{"compound": "BaCrO₄", "space_group": "No. 88", "system": "(213) surface plane, non-spin-polarized", "method": "DFT-r2SCAN", "specific surface energy [J/m²]": 0.4}
{"compound": "Ag₂AlGaO₄", "space_group": "No. 164", "method": "DFT-HSE06", "calculated Eg (direct) [eV]": 3.84, "calculated fundamental gap including spin–orbit effects [eV]": 2.44, "density [g/cm^3]": 6.78, "energy relative to competing phases [meV per atom]": 9}